Computed values

At the SevenNet-l3i5 (machine-learned potential) level, Au2Ag3 [R-3m] shows a volume of 18.0 Å³ per atom.
According to LDA, Y2B [R-3m] has a volume of 23.2 Å³ per atom.